## Nb$_3$CSe$_3$ (P2$_1$/m, no. 11)
r2SCAN results
interband part of Im ε(ω) at a photon energy of 0.5 eV: 29
interband part of Im ε(ω) at a photon energy of 0.75 eV: 28
interband part of Im ε(ω) at a photon energy of 1 eV: 21
interband part of Im ε(ω) at a photon energy of 1.25 eV: 19
interband part of Im ε(ω) at a photon energy of 1.5 eV: 23
interband part of Im ε(ω) at a photon energy of 2 eV: 18

## TiCu$_6$Zn (C2/m, no. 12)
r2SCAN results
interband part of Im ε(ω) at a photon energy of 0.5 eV: 55
interband part of Im ε(ω) at a photon energy of 0.75 eV: 46
interband part of Im ε(ω) at a photon energy of 1 eV: 40
interband part of Im ε(ω) at a photon energy of 1.25 eV: 39
interband part of Im ε(ω) at a photon energy of 1.5 eV: 30
interband part of Im ε(ω) at a photon energy of 2 eV: 30

## Ca2IrPd3Ga4 (P-4m2)
r2SCAN results
interband part of Im ε(ω) at a photon energy of 3 eV: 6.3
interband part of Im ε(ω) at a photon energy of 5 eV: 5.4

## MgZrGe (Pnma)
r2SCAN results
interband part of Im ε(ω) at a photon energy of 0.5 eV: 44
interband part of Im ε(ω) at a photon energy of 0.75 eV: 30
interband part of Im ε(ω) at a photon energy of 1 eV: 28
interband part of Im ε(ω) at a photon energy of 1.25 eV: 24
interband part of Im ε(ω) at a photon energy of 1.5 eV: 24
interband part of Im ε(ω) at a photon energy of 2 eV: 18

## MgVRhIr (P4mm)
r2SCAN results
interband part of Im ε(ω) at a photon energy of 0.5 eV: 37
interband part of Im ε(ω) at a photon energy of 0.75 eV: 40
interband part of Im ε(ω) at a photon energy of 1 eV: 28
interband part of Im ε(ω) at a photon energy of 1.25 eV: 27
interband part of Im ε(ω) at a photon energy of 1.5 eV: 29
interband part of Im ε(ω) at a photon energy of 2 eV: 25

## Zr$_2$MnFe$_3$ (R-3m, no. 166)
r2SCAN results
interband part of Im ε(ω) at a photon energy of 3 eV: 15
interband part of Im ε(ω) at a photon energy of 5 eV: 10

## Ho$_5$In$_3$ (P6$_3$/mcm, no. 193)
r2SCAN results
interband part of Im ε(ω) at a photon energy of 3 eV: 6.7
interband part of Im ε(ω) at a photon energy of 5 eV: 9.8

## PdCu$_5$Zn$_4$ (C2/m, no. 12)
r2SCAN results
interband part of Im ε(ω) at a photon energy of 0.5 eV: 66
interband part of Im ε(ω) at a photon energy of 0.75 eV: 32
interband part of Im ε(ω) at a photon energy of 1 eV: 19
interband part of Im ε(ω) at a photon energy of 1.25 eV: 11
interband part of Im ε(ω) at a photon energy of 1.5 eV: 5.7
interband part of Im ε(ω) at a photon energy of 2 eV: 5.4

## La$_3$Pd$_2$Cu$_9$ (Immm, no. 71)
r2SCAN results
interband part of Im ε(ω) at a photon energy of 3 eV: 12
interband part of Im ε(ω) at a photon energy of 5 eV: 6.0

## La$_3$Cu$_2$Zn (Cmmm, no. 65)
r2SCAN results
interband part of Im ε(ω) at a photon energy of 0.5 eV: 58
interband part of Im ε(ω) at a photon energy of 0.75 eV: 34
interband part of Im ε(ω) at a photon energy of 1 eV: 24
interband part of Im ε(ω) at a photon energy of 1.25 eV: 21
interband part of Im ε(ω) at a photon energy of 1.5 eV: 20
interband part of Im ε(ω) at a photon energy of 2 eV: 18

## Nb2RhS6 (C2/m)
r²SCAN+rVV10 results
interband part of Im ε(ω) at a photon energy of 3 eV: 9.5
interband part of Im ε(ω) at a photon energy of 5 eV: 11

## NbRuRhIr (Pmmm, no. 47)
r2SCAN results
interband part of Im ε(ω) at a photon energy of 3 eV: 34
interband part of Im ε(ω) at a photon energy of 5 eV: 11